Calculated properties

Formula	Case	Functional	Remark	Result
amorphous InGaZnO4	O atom (bonded to 1 In, 1 Ga and 2 Zn; 3.73 Å from the defect) at an O vacancy holding one H (charge +1; as H on metal; the missing O was bonded to 2 In and 1 Zn; nearest metals In at 2.1 Å, In at 2.1 Å, Zn at 2.3 Å, Ga at 2.9 Å and Zn at 3.1 Å)	HSE06 on r2SCAN geometries	such values missed their lab check; a learned potential made the glass; the structure isn't a minimum in HSE06	quadrupole coupling C_Q of ¹⁷O 1.70 MHz
amorphous In-Ga oxide (In:Ga = 2:1)	O atom (bonded to 1 In and 2 Ga; 3.54 Å from the defect) at interstitial H (charge -1; as a hydroxyl; nearest metals Ga at 2.4 Å, In at 2.5 Å, Ga at 2.6 Å, In at 2.6 Å and In at 2.7 Å)	LAK on r2SCAN geometries	such values missed their lab check; a learned potential made the glass; metals trap two of the electrons, and in HSE06 such forms are almost never as stable as charge +1	quadrupole coupling C_Q of ¹⁷O -3.85 MHz
amorphous In2O3	O atom (bonded to 3 In; 2.42 Å from the defect) at interstitial H (charge +1; as a hydroxyl; nearest metals In at 2.5 Å, In at 2.6 Å, In at 2.7 Å, In at 2.8 Å and In at 3.0 Å)	r2SCAN	such values missed their lab check; a learned potential made the glass	quadrupole coupling C_Q of ¹⁷O 5.15 MHz; field-gradient asymmetry η 0.35
amorphous indium gallium zinc oxide with an atomic ratio of In:Ga:Zn = 3:1:1	O atom (bonded to 3 In and 1 Ga; 3.45 Å from the defect) at an O vacancy (charge 0; the missing O was bonded to 2 In and 2 Zn; nearest metals In at 1.8 Å, Zn at 2.0 Å, Zn at 2.1 Å, In at 2.4 Å and Zn at 3.2 Å)	r2SCAN	such values missed their lab check; a learned potential made the glass	quadrupole coupling C_Q of ¹⁷O -1.66 MHz; field-gradient asymmetry η 0.26
amorphous indium gallium zinc oxide with an atomic ratio of In:Ga:Zn = 1:2:1	O atom (bonded to 1 Ga and 3 Zn; 2.85 Å from the defect) at an O vacancy (charge 0; the missing O was bonded to 1 In, 1 Ga and 1 Zn; nearest metals Ga at 1.6 Å, Zn at 1.8 Å, In at 2.0 Å, Zn at 3.4 Å and Ga at 3.5 Å)	r2SCAN	such values missed their lab check; a learned potential made the glass	quadrupole coupling C_Q of ¹⁷O -1.13 MHz; field-gradient asymmetry η 0.07
amorphous In-Ga-Zn oxide (In:Ga:Zn = 1:1:4)	O atom (bonded to 4 Zn at 1.94 to 2.08 Å), defect-free, quenched sample 3	HSE06 on r2SCAN geometries	such values missed their lab check; a learned potential made the glass	quadrupole coupling C_Q of ¹⁷O 3.88 MHz
amorphous indium gallium zinc oxide with an atomic ratio of In:Ga:Zn = 4:2:3	O atom (bonded to 2 In and 1 Ga; 2.70 Å from the defect) at interstitial H (charge -1; as a hydroxyl; nearest metals In at 2.6 Å, In at 2.7 Å, In at 2.8 Å, In at 2.8 Å and Zn at 3.1 Å)	r2SCAN	such values missed their lab check; a learned potential made the glass; it may ionize in a larger cell; metals trap two of the electrons, and in HSE06 such forms are almost never as stable as charge +1; includes a lasting rearrangement of the glass	quadrupole coupling C_Q of ¹⁷O 5.15 MHz; field-gradient asymmetry η 0.57
amorphous In-Ga-Zn oxide (In:Ga:Zn = 2:2:1)	O atom (bonded to 2 Ga and 1 Zn at 1.78 to 1.98 Å), defect-free, quenched sample 5	HSE06 on r2SCAN geometries	such values missed their lab check; a learned potential made the glass	quadrupole coupling C_Q of ¹⁷O -4.39 MHz
amorphous indium gallium zinc oxide with an atomic ratio of In:Ga:Zn = 5:1:6	O atom (bonded to 3 In and 1 Zn; 3.26 Å from the defect) at an O vacancy holding one H (charge +1; as H on metal; the missing O was bonded to 2 In and 2 Zn; nearest metals Zn at 1.9 Å, In at 2.0 Å, In at 2.2 Å, Zn at 2.4 Å and Zn at 3.0 Å)	LAK on r2SCAN geometries	such values missed their lab check; a learned potential made the glass	quadrupole coupling C_Q of ¹⁷O -2.28 MHz
a-GaZnO (Ga:Zn = 1:1)	O atom (bonded to 1 Ga and 3 Zn; 3.68 Å from the defect) at an O vacancy holding one H (charge -1; as H on metal; the missing O was bonded to 1 Ga and 3 Zn; nearest metals Ga at 1.5 Å, Zn at 1.7 Å, Zn at 1.8 Å, Zn at 2.0 Å and Ga at 3.3 Å)	HSE06 on r2SCAN geometries	such values missed their lab check; a learned potential made the glass; metals trap two of the electrons, and in HSE06 such forms are almost never as stable as charge +1	quadrupole coupling C_Q of ¹⁷O 1.69 MHz
amorphous In-Ga-Zn oxide (In:Ga:Zn = 4:1:1)	O atom (bonded to 2 In and 1 Ga at 1.82 to 2.16 Å), defect-free, quenched sample 3	LAK on r2SCAN geometries	such values missed their lab check; a learned potential made the glass	quadrupole coupling C_Q of ¹⁷O 5.13 MHz
a-InGaO (In:Ga = 1:5)	O atom (bonded to 3 Ga; 3.99 Å from the defect) at an O vacancy (charge 0; the missing O was bonded to 3 Ga; nearest metals Ga at 1.5 Å, Ga at 1.6 Å, Ga at 2.2 Å, Ga at 3.5 Å and Ga at 3.9 Å)	HSE06 on r2SCAN geometries	such values missed their lab check; a learned potential made the glass	quadrupole coupling C_Q of ¹⁷O 5.23 MHz
a-GaZnO (Ga:Zn = 1:5)	O atom (bonded to 1 Ga and 3 Zn at 1.86 to 2.14 Å), quenched sample no. 2, free of defects	r2SCAN with semicore states	such values missed their lab check; a learned potential made the glass; the sign means little, as η is near 1	quadrupole coupling C_Q of ¹⁷O 2.95 MHz
amorphous In-Ga-Zn oxide (In:Ga:Zn = 1:1:2)	O atom (bonded to 1 In and 2 Ga; 3.38 Å from the defect) at interstitial H (charge +1; as a hydroxyl; nearest metals Ga at 2.3 Å, Zn at 2.4 Å, Ga at 2.7 Å, Zn at 2.9 Å and Ga at 3.6 Å)	r2SCAN	such values missed their lab check; a learned potential made the glass	quadrupole coupling C_Q of ¹⁷O 5.85 MHz; field-gradient asymmetry η 0.14
amorphous In-Ga oxide (In:Ga = 1:1)	O atom (bonded to 2 In and 1 Ga; 3.66 Å from the defect) at interstitial H (charge +1; as a hydroxyl; nearest metals Ga at 2.5 Å, Ga at 2.6 Å, In at 2.7 Å, In at 3.0 Å and In at 3.0 Å)	LAK on r2SCAN geometries	such values missed their lab check; a learned potential made the glass	quadrupole coupling C_Q of ¹⁷O 4.35 MHz
amorphous In-Zn oxide (In:Zn = 1:3)	O atom (bonded to 2 In and 2 Zn at 1.98 to 2.21 Å), defect-free, quenched sample 2	HSE06 on r2SCAN geometries	such values missed their lab check; a learned potential made the glass	quadrupole coupling C_Q of ¹⁷O 1.53 MHz
amorphous indium gallium zinc oxide with an atomic ratio of In:Ga:Zn = 2:1:3	O atom (bonded to 1 In, 1 Ga and 1 Zn; 3.70 Å from the defect) at interstitial H (charge +1; as a hydroxyl; nearest metals Ga at 2.4 Å, In at 2.6 Å, In at 2.7 Å, In at 2.8 Å and In at 3.1 Å)	r2SCAN	such values missed their lab check; a learned potential made the glass	quadrupole coupling C_Q of ¹⁷O 4.90 MHz; field-gradient asymmetry η 0.30
a-GaZnO (Ga:Zn = 1:2)	O atom (bonded to 1 Ga and 3 Zn; 2.92 Å from the defect) at an O vacancy holding two H (charge 0; as two H on metals; the missing O was bonded to 2 Ga and 1 Zn; nearest metals Ga at 1.8 Å, Zn at 2.0 Å, Zn at 2.5 Å, Zn at 2.6 Å and Zn at 3.5 Å)	HSE06 on r2SCAN geometries	such values missed their lab check; a learned potential made the glass; includes a lasting rearrangement of the glass	quadrupole coupling C_Q of ¹⁷O -2.63 MHz
amorphous In-Ga-Zn oxide (In:Ga:Zn = 2:1:1)	O atom (bonded to 1 In and 2 Ga; 3.19 Å from the defect) at interstitial H (charge -1; as H on metal; nearest metals Zn at 1.7 Å, Zn at 1.8 Å, In at 2.1 Å, In at 3.1 Å and In at 3.3 Å)	HSE06 on r2SCAN geometries	such values missed their lab check; a learned potential made the glass; usually not the lowest form at this charge	quadrupole coupling C_Q of ¹⁷O 5.21 MHz
amorphous In-Zn oxide (In:Zn = 2:1)	O atom (bonded to 3 In; 3.06 Å from the defect) at an O vacancy (charge +2; the missing O was bonded to 3 In; nearest metals In at 2.2 Å, In at 2.2 Å, In at 2.8 Å, In at 3.3 Å and In at 3.6 Å)	HSE06 on r2SCAN geometries	such values missed their lab check; a learned potential made the glass; includes a lasting rearrangement of the glass	quadrupole coupling C_Q of ¹⁷O 3.61 MHz
amorphous Ga2O3	O atom (bonded to 3 Ga; 3.71 Å from the defect) at an O vacancy (charge 0; the missing O was bonded to 3 Ga; nearest metals Ga at 1.3 Å, Ga at 1.7 Å, Ga at 3.0 Å, Ga at 3.2 Å and Ga at 3.3 Å)	LAK on r2SCAN geometries	such values missed their lab check; a learned potential made the glass; includes a lasting rearrangement of the glass	quadrupole coupling C_Q of ¹⁷O 5.53 MHz
amorphous indium gallium zinc oxide with an atomic ratio of In:Ga:Zn = 2:1:2	O atom (bonded to 3 In and 1 Zn; 3.94 Å from the defect) at an O vacancy (charge 0; the missing O was bonded to 3 In; nearest metals In at 1.8 Å, In at 1.9 Å, In at 2.5 Å, In at 3.2 Å and Zn at 3.5 Å)	LAK on r2SCAN geometries	such values missed their lab check; a learned potential made the glass	quadrupole coupling C_Q of ¹⁷O -2.36 MHz
a-InZnO (In:Zn = 5:1)	O atom (bonded to 1 In and 3 Zn; 3.57 Å from the defect) at an O vacancy holding one H (charge +1; as H on metal; the missing O was bonded to 1 In and 2 Zn; nearest metals In at 1.8 Å, Zn at 2.1 Å, Zn at 2.7 Å, In at 3.6 Å and In at 3.6 Å)	r2SCAN	such values missed their lab check; a learned potential made the glass	quadrupole coupling C_Q of ¹⁷O -2.87 MHz; field-gradient asymmetry η 0.37
amorphous In-Ga-Zn oxide (In:Ga:Zn = 5:1:3)	O atom (bonded to 3 In and 1 Zn; 3.02 Å from the defect) at an O vacancy holding two H (charge +2; as one H on metal and a hydroxyl; the missing O was bonded to 2 In and 1 Zn; nearest metals In at 2.0 Å, In at 2.1 Å, Zn at 2.3 Å, In at 3.2 Å and Zn at 3.3 Å)	HSE06 on r2SCAN geometries	such values missed their lab check; a learned potential made the glass	quadrupole coupling C_Q of ¹⁷O -1.45 MHz
a-InZnO (In:Zn = 1:1)	O atom (bonded to 1 In and 3 Zn; to 2 In and 3 Zn without the defect; 2.41 Å from the defect) at an O vacancy (charge +2; the missing O was bonded to 2 In and 2 Zn; nearest metals Zn at 2.1 Å, In at 2.3 Å, In at 2.5 Å, Zn at 3.0 Å and Zn at 3.1 Å)	HSE06 on r2SCAN geometries	such values missed their lab check; a learned potential made the glass; the sign means little, as η is near 1	quadrupole coupling C_Q of ¹⁷O -1.48 MHz
a-InZnO (In:Zn = 1:2)	O atom (bonded to 1 In and 3 Zn at 1.94 to 2.12 Å) (the 3rd highest in coupling of 3 such), quenched sample no. 1, free of defects	HSE06 on r2SCAN geometries	such values missed their lab check; a learned potential made the glass	quadrupole coupling C_Q of ¹⁷O -2.25 MHz
amorphous indium gallium zinc oxide with an atomic ratio of In:Ga:Zn = 1:3:2	O atom (bonded to 3 Ga; 2.53 Å from the defect) at an O vacancy holding one H (charge -1; as H on metal; the missing O was bonded to 2 Ga and 1 Zn; nearest metals Zn at 1.9 Å, Ga at 2.0 Å, Ga at 2.7 Å, Ga at 3.2 Å and In at 3.4 Å)	LAK on r2SCAN geometries	such values missed their lab check; a learned potential made the glass; metals trap two of the electrons, and in HSE06 such forms are almost never as stable as charge +1	quadrupole coupling C_Q of ¹⁷O 5.87 MHz
a-InGaO (In:Ga = 3:1)	O atom (bonded to 4 In; 3.23 Å from the defect) at an O vacancy (charge 0; the missing O was bonded to 2 In and 1 Ga; nearest metals Ga at 1.6 Å, In at 2.0 Å, In at 2.6 Å, In at 2.9 Å and In at 3.7 Å)	HSE06 on r2SCAN geometries	such values missed their lab check; a learned potential made the glass	quadrupole coupling C_Q of ¹⁷O 3.70 MHz